DFT results

Au<sub>2</sub>Co<sub>7</sub>Y<sub>3</sub> (R-3m) by GGA-PBEsol => D(E) averaged from about 0.4 eV below to about 0.4 eV above E<sub>F</sub> 1.171 states/eV per atom, spin polarisation in the vicinity of the Fermi level -54.28 %, maximum spin magnetic moment on a single atom 1.268 Bohr magnetons